First-principles data

rev-vdW-DF2 on r²SCAN+rVV10 geometries gives the reaction Si-O + H2 → Si-H + H-O of one molecule with one Si-O bond in organosilicate glass (SiCOH) with CH2 as a quarter of its bridges (modelled as Si32C16O48H32) (at one 1.62 Å bond picked as typical, with the attacked Si bonded to 3 O and 1 C, and the leaving O to 2 Si at an angle of 138° to the bond) (remark: barely checked against measurements; the glass is a bond-switching model; probably about 0.2 eV too low, to judge by coupled cluster on molecules) a transition-state energy (relative to the free gas and the empty glass) of 2.78 eV and an activation barrier (from the molecule's lowest state beside the bond) of 2.78 eV.

harmonic transition-state theory on rev-vdW-DF2 gives AlClI$_3$* → AlI$_3$* + Cl* on the Al-terminated θ-CuAl$_2$(001) surface (remark: this method missed its lab check on barriers; an adsorbate has partly split; no saddle was found on the path) a log10 of the forward rate constant in s⁻¹ (200 °C) of 13.0, a log10 of the forward rate constant in s⁻¹ (300 °C) of 13.1 and a log10 of the forward rate constant in s⁻¹ (400 °C) of 13.1.

harmonic transition-state theory on RPBE//rev-vdW-DF2 gives the reaction Co(Me-amd)* → Co(CH3NC(CH3)NCH2)* + H* on Co/Si-terminated CoSi2(110) (Me-amd: N,N'-dimethylacetamidinate) a log10 of the forward rate constant in s⁻¹ (200 °C) of 4.9, a log10 of the forward rate constant in s⁻¹ (300 °C) of 6.3, a log10 of the forward rate constant in s⁻¹ (400 °C) of 7.2 and a log10 of the backward rate constant in s⁻¹ (300 °C, per site at unit coverages) of 7.8.

HSE06 gives Fe on Ti's site in anatase TiO2 (I41/amd) (charge +1, spin 3/2, about D2d symmetry, nucleus: O with 3 Ti at 1.93 to 1.98 Å, 3.87 Å from the atom with the most spin, mean of 8 alike) (remark: a lower, rearranged state exists) a principal ¹⁷O hyperfine value (smallest in size) of 0.06 MHz, a principal ¹⁷O hyperfine value (middle in size) of 0.13 MHz, a principal ¹⁷O hyperfine value (largest in size) of -0.73 MHz and a core-polarization part of the isotropic ¹⁷O hyperfine coupling of 0.10 MHz.

LDA predicts that t-phase Hf$_{0.5}$Zr$_{0.5}$O$_2$ (P42/nmc) doped with 6.25% Nb (cation-site basis) and 3.12% N (anion-site basis) (stress-free, one quasi-random Hf15Zr15Nb2O62N2 cell) (remark: not checked against measurements) has a shortest edge of the pseudocubic cell of 5.014 Å, a middle edge of the pseudocubic cell of 5.017 Å and a longest edge of the pseudocubic cell of 5.110 Å.

transition-state theory on ωB97M-V//r²SCAN+rVV10 gives the reaction Hf(NMe2)4 → HfC8H24N4(H)* (in which the surface's O-H bond parts, with what it took from the surface in brackets; Hf(NMe2)4 = tetrakis(dimethylamido)hafnium) at a full inhibitor layer of 2,2,6,6-tetramethyl-3,5-heptanedione (enol) (bound by Hthd + OH* → C11H19O2* + H2O; 1.7 per nm²) on amorphous HfO$_2$ surface bearing 6.7 OH groups per nm² (1.19 nm² cell, gas at 10 Pa) (remark: not checked against measurements; one patch of a glass that a learned potential made; with estimated vibrations) a Arrhenius activation energy of the reaction from the adsorbed state (250 °C) of 1.52 eV, a log10 of the rate constant of the reaction from the adsorbed state in s⁻¹ (250 °C) of -4.7, a log10 of the reverse rate constant in s⁻¹ (250 °C) of 2.1 and a log10 of the forward rate per site in s⁻¹, ignoring the reverse reaction (250 °C) of -13.5.

ωB97M-V/SMD//B3LYP-D4 predicts that Si–Si bond scission by aqueous HF$_2$⁻ in Si(SiH$_3$)(SnH$_3$)(OH)-SiH$_3$ (SiGeSn cluster model) (3 further explicit waters, etchant at 1 mol/L, associative path) (remark: this method missed its lab check; B3LYP-D4 and ωB97M-V disagree, so the saddle may be misplaced) has a gas-phase electronic part of the Gibbs energy barrier at 25 °C of -17.1 kJ/mol, a continuum solvation part of the Gibbs energy barrier at 25 °C of 50.2 kJ/mol, a zero-point part of the Gibbs energy barrier at 25 °C of 1.3 kJ/mol, a thermal enthalpy part of the Gibbs energy barrier at 25 °C of 4.1 kJ/mol and an entropic (-TΔS) part of the Gibbs energy barrier at 25 °C of 46.4 kJ/mol.

binary-encounter-Bethe (BEB) theory on Hartree-Fock orbitals with an ωB97M-V threshold predicts that gaseous SnH2(NH2)2 (name: diamidodihydridotin) (remark: not checked against measurements) has an electron-impact ionization rate coefficient (Maxwellian electrons, kT = 2 eV) of 2.8e-16 m³/s, an electron-impact ionization rate coefficient (Maxwellian electrons, kT = 3 eV) of 2.2e-15 m³/s, an electron-impact ionization rate coefficient (Maxwellian electrons, kT = 5 eV) of 1.4e-14 m³/s and an electron-impact ionization rate coefficient (Maxwellian electrons, kT = 10 eV) of 7e-14 m³/s.

r²SCAN molecular dynamics predicts that the recoil ejection of Si from the surface of bare silicon (100) with p(2×2) dimer buckling (kick along the outward normal to the Si atom, which has 4 Si-Si bonds to the surface and lies 1.46 Å below the highest atom, 1.18 nm² cell at 0 K, one trajectory after a recoil of 10.49 eV) has a kinetic energy of the Si along the normal (at 6.46 fs) of 9.32 eV, a kinetic energy of the Si along the normal (at 13.54 fs) of 7.24 eV, a kinetic energy of the Si along the normal (at 20.03 fs) of 6.03 eV, a kinetic energy of the Si along the normal (at 28.39 fs) of 5.06 eV, a kinetic energy of the Si along the normal (at 37.37 fs) of 4.32 eV and a kinetic energy of the Si along the normal (at 47.3 fs) of 3.36 eV.

r2SCAN predicts that an O atom (bonded to 2 Ga and 1 Zn; 2.69 Å from the defect) at an O vacancy holding one H (charge +1; as H on metal; the missing O was bonded to 1 In, 1 Ga and 1 Zn; nearest metals Zn at 1.8 Å, In at 2.2 Å, Ga at 2.7 Å, Zn at 3.3 Å and Zn at 3.7 Å) in amorphous In-Ga-Zn-O (In:Ga:Zn = 1:3:2) (remark: such values missed their lab check; a learned potential made the glass) has a quadrupole coupling C_Q of ¹⁷O of 5.95 MHz and a field-gradient asymmetry η of 0.86.

PBEsol gives Al-substituting S at the [001] symmetric tilt Σ5 (310) grain boundary in CsCl-type NiAl (one solute atom per 0.78 nm²) (remark: not checked against measurements; a lower, rearranged form isn't counted) a Rice-Wang change in the work of separation per solute atom (negative if embrittling) (solute left where the cleavage finds it) of -0.86 eV.

r²SCAN+rVV10 gives wurtzite GaN carrying Be on the cation sublattice at 8.33% site occupancy and O on the anion sublattice at 8.33% site occupancy (stress-free, one quasi-random Ga44Be4N44O4 cell) an effective coordination number of O of 3.7 and a mean bond length of O of 1.959 Å.

RPBE predicts that hexagonal WC has a lattice constant a of 2.9339 Å and a lattice constant c of 2.8571 Å. In the lab, it shows a = 2.906, c = 2.838 Å (hexagonal, X-ray diffraction).

r²SCAN+rVV10//rev-vdW-DF2 predicts that the Langmuir–Hinshelwood step H$_2$O* + I* → HI* + OH* on the Si termination of RhSi(011) (structure type MnP, lattice constants b < a < c) (remark: the same calculation in rev-vdW-DF2 missed its lab check; a lower minimum lies just before the saddle; the saddle is mainly another motion than the bond's breaking) has an activation barrier from the separately adsorbed reactants of 0.50 eV.

r²SCAN-D4/SMD//B3LYP-D4 predicts that the aqueous HF + H$_3$O⁺ etch step on SiN_x (cage cluster Si$_4$(NH)$_6$, Si-N bond broken at corner Si(OH)-NH, other corners H-passivated) (3 further explicit waters, etchant at 1 mol/L, its parts already together, direct path with no adduct) (remark: this method missed its lab check; the change with temperature is unreliable; ωB97M-V's Si-N barriers are far below those from measured etch rates) has a log10 of the Eyring rate per bond in s⁻¹ (80 °C, 1 mol/L of preassociated etchant) of 10.6.

ωB97X-D3(BJ) gives a reaction intermediate on the gas-phase addition pathway from MoO$_2$I$_2$ and BH$_3$ to MoH(O)(BH$_2$O)I$_2$ (singlet, with both the old and the new bonds) an entropy at 298 K and 1 bar relative to the separated reactants of -147.0 J/(mol K), a Mo-B distance (additional bond between the two reactants) of 2.39 Å, a Mo-B Mayer bond order (additional bond between the two reactants) of 0.27 and a total Hirshfeld charge on the first reactant's atoms of 0.10 e.

transition-state theory on HSE06-D3(BJ)//r²SCAN+rVV10 (no better than guessing on published processes) gives the initial uptake of Si2H6 with no inhibitor on bare Si(100), with buckled dimers (p(2×2)) versus dried amorphous SiO2, with strained, exposed Si and 1.4 free OH per nm² (precursor at 10 Pa) (remark: r2SCAN+rVV10 missed its lab check on sticking probabilities; first steps on ideal surfaces, not a film's selectivity; one patch of a glass that a learned potential made; the limits are for a further step that takes 1 s or no time; the slab has a lower form; this approach missed its lab check on selectivity; uptake on dried SiO2 may be too low) a lower limit of log10 of the uptake rate on bare Si over that on dried SiO2 (500 °C) of 2.0, a lower limit of log10 of the uptake rate on bare Si over that on dried SiO2 (600 °C) of 1.2, a upper limit of log10 of the uptake rate on bare Si over that on dried SiO2 (500 °C) of 5.2 and a upper limit of log10 of the uptake rate on bare Si over that on dried SiO2 (600 °C) of 6.1.

ωB97X-D3(BJ) predicts that gaseous GeF4(NHMe2)⁻ (doublet, in loosely held pieces, anion of: (dimethylamine)tetrafluorogermanium) has a zero-point energy of 2.769 eV.

harmonic transition-state theory on optB88-vdW//rev-vdW-DF2 gives the reaction MoO2Br2* + H* → MoO2Br* + HBr* on Si-terminated tetragonal MoSi2(112) (remark: the same calculation in rev-vdW-DF2 missed its lab check on barriers; the surface itself rearranges) a log10 of the backward rate constant in s⁻¹ (300 °C, per site at unit coverages) of 8.6.

PBEsol ΔSCF on HSE06 geometries predicts that the mean line of the regular Al atoms inside the amorphous Al2O3 in a stack of a-ZrO$_2$/a-Al$_2$O$_3$ stack (remark: one small model of the interface) has a core-level Al 2p binding energy (from the valence band maximum of amorphous ZrO2, calibrated to one measured line) of 72.81 eV.

r²SCAN-D4//ωB97X-D3(BJ) predicts that dissociative ionization of gaseous S(OH)$_2$ by electron impact to give S(OH) + OH⁺ + 2 e⁻ (remark: not checked against measurements) has a thermochemical threshold energy at 0 K of 16.03 eV.

ωB97M-V without VV10//ωB97X-D3(BJ) gives gaseous BO(OH) (name: hydroxooxoboron) a dipole moment of 3.86 D.

r2SCAN gives an O atom (bonded to 1 In and 2 Ga at 1.83 to 2.16 Å) in amorphous In-Ga-Zn-O (In:Ga:Zn = 3:1:1) (defect-free, quenched sample 1) (remark: such values missed their lab check; a learned potential made the glass) a quadrupole coupling C_Q of ¹⁷O of 5.22 MHz and a field-gradient asymmetry η of 0.46.

LDA predicts that polar orthorhombic (Pca21) HfO$_2$ with Ce on 12.5% of the cation sites ((111) film at +2% biaxial strain, one quasi-random Hf28Ce4O64 cell, single domain, axis 1 the long one and 3 along the polarization as counted from fluorite) (remark: not checked against measurements) has an elastic constant C11 of 337 GPa, an elastic constant C22 of 385 GPa, an elastic constant C33 of 379 GPa, an elastic constant C23 of 132 GPa, an elastic constant C13 of 110 GPa and an elastic constant C12 of 134 GPa.